DFT results

## Hf₁₂O₂₃ in Cm, monoclinic
DFT (r2SCAN) results
total magnetic moment per atom: 0.00 μ_B/atom

## Sc₂ZrN₃ in P3̄m1, trigonal
DFT (r2SCAN) results
total magnetic moment per atom: 0.00 μ_B/atom